First-principles data

Q: What does r²SCAN+rVV10 give for monoclinic Cs2ZrCl8 (C2/m)?
A: The hole eff. mass (b direction) is 1.6 m_e, the hole effective mass at 13° from the a* axis is 4.7 m_e and the effective hole mass along a direction tilted 13° from the c axis is 16 m_e.